Calculated properties

rubidium lutetium oxide RbLuO₂ in P6₃/mmc by DFT-r2SCAN -> bulk modulus 94 GPa
barium silver molybdenum oxide Ba₄AgMo₅O₂₀ in P1̄ by r2SCAN+U -> shear modulus 22 GPa, Young's modulus 56 GPa
rubidium zinc telluride Rb₂ZnTe₂ in P4₂/mcm by r2SCAN+rVV10 -> shear modulus 8 GPa, Young's modulus 21 GPa
Dy2Ru2GaSi3 in P21/m by DFT-r2SCAN -> shear modulus 62 GPa, Young's modulus 160 GPa
KAgMgSnO₄ in P2₁/c by r2SCAN+rVV10 -> bulk modulus 114 GPa
copper selenate in P1̄ by r2SCAN+U+rVV10 -> volume 12.0 Å³ per atom
SnTa2SeS4 in P21/c, (100) surface by r2SCAN+rVV10 -> surface energy 0.20 J/m²
Hf7SnO15 in P21 by DFT-r2SCAN -> formation energy -3.55 eV per atom